Task: estimate the r2SCAN shifted to the HSE06 gap result for Na3AgF7 (space group Cm, no. 8).
Answer: refractive index at 589 nm in a direction 50° from the a axis 1.89, n (λ = 589 nm, E at 18° to c) 2.08 and refractive index at 589 nm for light polarized along b 2.27